melt-quenched amorphous Zn0.65In0.35O1.175 was studied in r²SCAN+rVV10 (remark: a learned potential made the glass), where its density equals 6.178 g/cm³, its Young's modulus equals 96.2 GPa, its mean coordination of the cations equals 4.63, its mean bond length equals 2.055 Å and its formation energy equals -1.63 eV/atom. Within r²SCAN+rVV10, melt-quenched amorphous As11Ge32Se33Te24 (remark: a learned potential made the glass) is found to have a density of 4.844 g/cm³, a Young's modulus of 22.5 GPa, a mean coordination of 2.73, a mean bond length of 2.505 Å and a formation energy of -0.0547 eV/atom.